{"formula": "4H-silicon carbide", "case": "O-B pair (Oᵢ–B_Si), 4H polytype, charge -1, Cs symmetry, local vibrational mode: the 2nd highest of 5, mostly of atoms other than the defect's B and O", "xc": "DFT-r2SCAN", "remark": "may lie within the host's longitudinal optical band", "fraction of the mode's kinetic energy on a C atom 1.75 Å from the defect's B atom": 0.70, "squared amplitude of the normalized mass-weighted eigenvector on a nearby Si atom (larger value of 2 such atoms)": 0.06, "mode kinetic energy fraction on the smaller contributor of 2 nearby Si atoms": 0.06, "mode kinetic energy fraction on the defect B": 0.03}
{"formula": "near-interface Ge dangling-bond defect backed by one Ge and two Si at SiO₂ on relaxed Si₀.₇₅Ge₀.₂₅(001)", "case": "1.4 Å into the Si0.75Ge0.25 from interface 1, total charge +1, reaction: Ge-H + H in a bond of the channel → bare Ge + H2", "xc": "DFT-r2SCAN", "remark": "one path at one site in one model; the same calculation in HSE06 missed its lab check", "ETS − EFS [eV]": 0.78}
{"formula": "trigonal tellurium", "sg": "P3₁21", "case": "interstitial Al atom (Alᵢ)", "xc": "r²SCAN+rVV10", "distance between Al and its nearest neighbor Te in the -1 charge state [Å]": 2.55}
{"formula": "dissociation of adsorbed Hf(NH)Cl₂ into adsorbed HfNCl₂ and H on the Hf/N-terminated HfN(100) surface", "xc": "r²SCAN+rVV10//rev-vdW-DF2", "remark": "this method puts whole depositions too far uphill", "energy change of the surface reaction, each species adsorbed on its own [eV]": -0.06}
{"formula": "hydroxylated MgO(111), with 13.1 bridging OH per nm²", "case": "F atom (in CF; bonded to C) of reacted CF2 (split into CHFO (with OH from the slab, with no bond to the surface) and F (on Mg)), coverage 1.09 per nm²", "xc": "r²SCAN ΔSCF on r²SCAN+rVV10 geometries", "remark": "its lab check passed, but had no case like this; other products may be lower; less sure, as electrons probably drifted into a level that the hole pulls down", "F 1s binding energy (referenced to the vacuum level of the adsorbate-free surface, calibrated to one measured line) [eV]": 690.98}
{"formula": "hydroxyl-covered (0001) face of alpha-Al₂O₃ with 15.3 bridged OH groups/nm²", "case": "band of the O-H stretch of OH bonded to two Al (the lower in wavenumber of 2 such; 2 modes per cell) at the reacting site before the step O-H* + HfBr4 → O-HfBr3* + HBr, simulation cell of 1.4 nm²", "xc": "DFT-PBEsol", "remark": "not checked against measurements", "IR band intensity per simulation cell (electric field along the surface normal) [km/mol]": 14}
{"formula": "SiH₃Cl* → SiH₂Cl* + H* on Ru/Si-terminated CsCl-type RuSi(110) with 13.4 O/nm² preadsorbed", "case": "A = 0.97 nm²", "xc": "rev-vdW-DF2", "remark": "this method missed its lab check on clean surfaces' barriers; the layer has a lower arrangement that the search missed; the surface itself rearranges; counts from the reactant's rearranged layer; may include a further rebuilding of the surface", "transition-state level on the energy profile, with the gas-phase reactant as zero [eV]": 1.24}
{"formula": "α-quartz SiO2", "sg": "P3221", "case": "P on Si's site next to P on Si's site, net spin 1 μB at charge -1 and 0 μB at charge -2, in a metastable form at charge -2", "xc": "DFT-r2SCAN", "remark": "one charge is never the lowest (negative U); it has rearranged away from the named sites; such energies were too low in their lab check", "vertical electron photoionization energy of the defect in charge state -2 [eV]": 3.05, "classical (Franck-Condon) emission energy for radiative hole capture at charge -2 [eV]": 3.56}
{"formula": "monoclinic zirconia", "sg": "P2₁/c", "case": "Y-C pair (Y_Zr–C_O), defect charge -1, O site with CN = 4, host d(O–Zr) = 2.15–2.27 Å", "xc": "DFT-r2SCAN", "remark": "such values missed their lab check, which had only other elements", "initial-state Zr 3d BE shift vs. pristine bulk (one atom, 2.6 Å from defect center) [eV]": -1.07, "initial-state Zr 3d BE shift vs. pristine bulk (one atom, 2.7 Å from defect center) [eV]": -0.88, "initial-state Zr 3d BE shift vs. pristine bulk (one atom, 3.0 Å from defect center) [eV]": -0.37}
{"formula": "wurtzite GaN", "sg": "P63mc", "case": "Fe on Ga's site next to Mg on Ga's site, in its lowest form at each charge", "xc": "DD-r²SCAN", "remark": "not checked against measurements", "minimum principal component of the elastic dipole tensor for q = 0 (positive = expansive) [eV]": 0.3, "intermediate eigenvalue of the elastic dipole tensor in charge state 0 (positive for lattice expansion) [eV]": 5.4, "largest principal value of the elastic dipole tensor in charge state 0 (positive for lattice expansion) [eV]": 6.6}
{"formula": "AlCl(ads) → Al(ads) + Cl(ads) on RhAl(110) (Al/Rh termination) with 8.9 O nm⁻² preadsorbed", "case": "A = 1.01 nm²", "xc": "rev-vdW-DF2", "remark": "this method puts whole depositions too far uphill; the surface itself rearranges; the layer rearranges into a higher form than its reference, and a lower one may exist; may include a further rebuilding of the surface", "energy change of the surface reaction, each species adsorbed on its own [eV]": 0.52}
{"formula": "amorphous Ga-Zn-O with Ga:Zn = 1:1", "case": "Zn atom (neighbours O at 1.86, 1.92, 2.05 and 2.28 Å; nearest metal Ga at 2.73 Å; 1.53 Å from the defect) at an O vacancy (charge +2; the missing O was bonded to 2 Ga and 1 Zn; nearest metals Zn at 1.5 Å, Ga at 2.1 Å, Ga at 2.9 Å, Zn at 3.1 Å and Ga at 3.3 Å)", "xc": "HSE06 ΔSCF on r²SCAN geometries", "remark": "not checked against measurements; a learned potential made the glass; includes a lasting rearrangement of the glass; without the cell's charged background, about 0.2 eV higher per unit of positive charge", "ΔEB(Zn 2p) with respect to the pristine-film Zn average [eV]": 0.56}
{"formula": "reaction Si2H6* → 2 SiH3* on Si-terminated C54-TiSi2(111) precovered with 5.9 I per nm²", "case": "A = 1.36 nm²", "xc": "rev-vdW-DF2", "remark": "the layer has a lower arrangement that the search missed; the saddle has no imaginary mode on a rigid slab; the surface itself rearranges; the layer rearranges into a higher form than its reference, and a lower one may exist", "breaking Si–Si bond length in the transition state [Å]": 2.96, "transition-state net Bader charge of the adsorbate [e]": -0.37, "E_ZPE(TS) − E_ZPE(IS) [eV]": 0.03}
{"formula": "(110) face of GaAs whose topmost Ga atoms each carry one OH and whose topmost As atoms each carry one H", "case": "loss peak (mostly the O-H stretch of OH bonded to Ga) in the infrared difference spectrum (after less before, reacting groups only, field normal to the surface, 20 cm-1 line width) of the step O-H* + MoO2Cl2 → O-MoO2Cl* + HCl, simulation cell of 1.4 nm²", "xc": "r²SCAN+rVV10", "remark": "not checked against measurements; the product may have lower forms", "IR intensity loss per cell (equivalent single line of the same peak height) [km/mol]": 35}
{"formula": "ruthenium", "sg": "P6₃/mmc", "case": "Cl-H complex (off-center substitutional Cl at the Ru site, interstitial H), 96-site supercell, Cl–H distance 4.85 Å, no shared host neighbors, Cl coordinated by 3 Ru and H by 6 Ru", "xc": "DFT-r2SCAN", "minimum H-Ru distance [Å]": 1.90}
{"formula": "GeS₂ (amorphous)", "case": "reaction S-S + HCl → S-Cl + H-S of one molecule with one S-S bond, lowest-lying among such bonds considered", "xc": "rev-vdW-DF2 on r²SCAN+rVV10 geometries", "remark": "barely checked against measurements; a learned potential made the glass; probably about 0.2 eV too low, to judge by coupled cluster on molecules; the molecule may have easier ways to react; a higher saddle may lie on the way", "transition-state energy relative to the gas-phase molecule and pristine glass [eV]": 0.93}
{"formula": "cubic yttrium oxide", "sg": "Ia-3", "case": "vacancy-Ge pair (Va_Y–Ge_Y), charge -1, spin 1/2, on the Y site with 6 O at a mean 2.28 Å and the Y site with 6 O at a mean 2.28 Å, about C1 symmetry, nucleus: Y with 6 O at 2.24 to 2.33 Å, 5.05 Å from the atom with the most spin", "xc": "PBEsol on HSE06 geometries", "remark": "this charge is never the stable one", "net unpaired spin inside the atomic Voronoi polyhedron [electrons]": 0.002}
{"formula": "single interstitial Ti atom in a-HfSiO₄", "case": "averaged over the lowest-energy site in each cell", "xc": "HSE06 on r²SCAN geometries", "remark": "not checked against measurements; a learned potential made the glass", "transition level (4+/3+) above Ev [eV]": 2.31, "triple donor level (3+/2+) above Ev [eV]": 3.45, "transition level (2+/0) above Ev [eV]": 4.32}
{"formula": "the second transition state in the aqueous cleavage of the Si-Si bond of Si(OH)3-Si(SiH3)(GeH3)2 (a cluster model of SiGe) by F⁻", "case": "3 further explicit waters, etchant at 1 mol/L, associative path; at this point: Si-Si breaks", "xc": "ωB97M-V/SMD//B3LYP-D4", "Wiberg index of the scissile Si–Si bond to the leaving group": 0.50, "intrinsic atomic orbital partial charge on the central silicon atom [e]": 1.77, "q_IAO(leaving Si) [e]": -0.37}
{"formula": "pristine molybdenum (110) substrate", "case": "C atom (bonded to 3 H and Hf, and to 3 Mo of the surface) of intact adsorbed Hf(MeCp)2Me(OMe), at a coverage of 0.65/nm²", "xc": "r²SCAN ΔSCF on r²SCAN+rVV10 geometries", "remark": "not checked against measurements; partly dissociated, with a bond stretched by over 18%; at best metastable, as a reacted form is lower", "core-level C 1s binding-energy shift (relative to C bonded to 3 H and Hf in gaseous Hf(MeCp)2Me(OMe), after adding the adsorbate-free surface's work function) [eV]": 1.37, "initial-state part of the C 1s shift (relative to C bonded to 3 H and Hf in gaseous Hf(MeCp)2Me(OMe), after adding the adsorbate-free surface's work function) [eV]": 4.17, "final-state (screening) part of the C 1s shift (relative to C bonded to 3 H and Hf in gaseous Hf(MeCp)2Me(OMe), after adding the adsorbate-free surface's work function) [eV]": -2.80}
{"formula": "In-Ga-Zn oxide (amorphous, 5:1:6 metal atomic ratio)", "case": "Zn atom (neighbours O at 1.99, 1.99, 2.12 and 2.41 Å; H at 1.69 Å; nearest metal In at 2.97 Å; 1.69 Å from the defect) at interstitial H (charge -1; as H on metal; nearest metals Zn at 1.7 Å, Zn at 1.9 Å, In at 2.3 Å, Zn at 2.5 Å and Zn at 3.1 Å)", "xc": "r²SCAN ΔSCF", "remark": "not checked against measurements; a learned potential made the glass; usually not the lowest form at this charge; includes a lasting rearrangement of the glass; without the cell's charged background, about 0.2 eV higher per unit of positive charge", "ΔEB(Zn 2p) with respect to the pristine-film Zn average [eV]": 0.09}
{"formula": "Zn₂SiO₄ (amorphous)", "case": "reaction Si-O + NH3 → Si-NH2 + H-O of one molecule with one Si-O bond, at the barrier top, for a typical 1.61 Å bond whose attacked Si has 4 O neighbours and whose leaving O has 1 Si and 2 Zn neighbours at 108° and 143° to the bond", "xc": "r²SCAN+rVV10", "remark": "a learned potential made the glass; other bonds change too; the attacked bond doesn't fully break", "Bader charge on Si at the site of attack [e]": 3.19, "partial charge (Bader) on the leaving O [e]": -1.42, "QTAIM charge of the molecule's N atom [e]": -1.48, "Bader charge on the transferred H atom [e]": 0.64}
{"formula": "the reaction CH3CH2OH* → CH3CHOH* + H* on Ir(111) precovered with 1.9 (MeCp) per nm²", "case": "1.61 nm² cell", "xc": "rev-vdW-DF2", "remark": "not checked against measurements", "energy change of the surface reaction, each species adsorbed on its own [eV]": -0.18}
{"formula": "the reactant complex of the gas-phase ligand exchange Ni(CH2CHCH2)Cp + In(CH3)3 → Ni(CH3)Cp + In(CH2CHCH2)(CH3)2", "case": "singlet", "xc": "PBE0-D3(BJ)//ωB97X-D3(BJ)", "remark": "not checked against measurements", "ΔH(298 K) relative to separated reactants [kJ/mol]": -26.5}
{"formula": "amorphous InGaZnO₄ with a surface OH density of 6.9 nm⁻²", "case": "band of the C-C stretch of CH3 bonded to C (mixed with the O-C stretch of CH bonded to two C and O; the lower in wavenumber of 2 such; one mode per cell) at the reacting site after the step O-AlMe(OiPr)* + H2O → O-Al(OH)(OiPr)* + CH4 (earlier: AlMe2(OiPr) monomer binds at O-H and loses Me as CH4), simulation cell of 1.2 nm²", "xc": "rev-vdW-DF2", "remark": "such values missed their lab check in r2SCAN+rVV10; one small patch, and a learned potential made the glass; the product may have lower forms", "harmonic vibrational frequency [1/cm]": 816}
{"formula": "hexagonal lanthanum oxide", "sg": "P-3m1", "case": "substitutional vanadium on the La site, total magnetic moment 1 μB for q = +1 and 2 μB for q = 0", "xc": "DFT-r2SCAN", "remark": "the host also self-traps holes; from an extrapolated curve; such barriers missed their lab check, and real ones can be far lower", "classical hole capture barrier at charge 0 from the configuration coordinate diagram [eV]": 0.38}
{"formula": "gas-phase ion-pair formation e⁻ + GeH2(NMe2)2 → GeH2(NMe2)⁻ + NMe2⁺ (rearranged) + e⁻", "xc": "CCSD(T)//ωB97X-D3(BJ)", "remark": "not checked against measurements", "0 K thermochemical limit for the reaction [eV]": 7.29}
{"formula": "amorphous In-Ga oxide (In:Ga = 1:1)", "case": "In atom (bonded to 5 O; 3.51 Å from the defect) at an O vacancy holding one H (charge -1; as H on metal; the missing O was bonded to 2 In and 2 Ga; nearest metals Ga at 1.9 Å, In at 2.1 Å, In at 2.2 Å, Ga at 2.3 Å and Ga at 3.6 Å)", "xc": "DFT-r2SCAN", "remark": "not checked against measurements; a learned potential made the glass; metals trap two of the electrons, and in HSE06 such forms are almost never as stable as charge +1; without the cell's charged background, about 0.2 eV higher per unit of positive charge; with the core hole its sign may differ", "In 1s XPS binding energy shift (initial-state approximation) referenced to the mean of all In sites in the defect-free film [eV]": -0.42, "defect-induced initial-state shift in the In 1s binding energy of the same atom [eV]": -0.08}
{"formula": "a-Ga₂O₃", "case": "O atom (bonded to 3 Ga at 1.86 to 1.93 Å) (the 3rd highest in coupling of 3 such), defect-free, melt-quenched sample 5", "xc": "DFT-r2SCAN", "remark": "such values missed their lab check; a learned potential made the glass", "¹⁷O quadrupole coupling constant (C_Q) [MHz]": 4.67, "electric-field-gradient (EFG) asymmetry η": 0.39}
{"formula": "saddle point for the gas-phase NbCl₃I₂ + HI → NbCl₂I₃ + HCl protonolysis reaction", "case": "reaction path with 2S+1 = 1", "xc": "ωB97X-D3(BJ)", "breaking Nb–Cl bond length [Å]": 2.54, "Nb–Cl Mayer BO (bond being broken)": 0.69, "breaking H–I bond length [Å]": 1.81, "H–I Mayer BO (bond being broken)": 0.56, "d(Nb–I) of the forming bond [Å]": 2.95, "BO_Mayer(Nb–I) of the forming bond": 0.65}
{"formula": "clean m-HfO₂(-111)", "case": "surface Hf atom (bonded to 6 O, and to O of the adsorbate; 1.4 Å below the adsorbate-free surface's top heavy atom; one of 2 alike) beside reacted CF3COOH (split into C2F3O2 (on Hf) and H (on O)), at a coverage of 0.76/nm²", "xc": "PBEsol ΔSCF on r²SCAN+rVV10 geometries", "remark": "its lab check passed, but had no case like this; other products may be lower; less sure for a transition metal in a compound", "Hf 4f7/2 binding energy shift relative to the substrate peak [eV]": 0.02}
{"formula": "amorphous In-Ga-O with In:Ga = 2:1", "case": "O atom (bonded to 4 In at 2.07 to 2.44 Å), defect-free, melt-quenched sample 6", "xc": "HSE06 on r²SCAN geometries", "remark": "such values missed their lab check; a learned potential made the glass", "¹⁷O quadrupole coupling constant (C_Q) [MHz]": 3.44}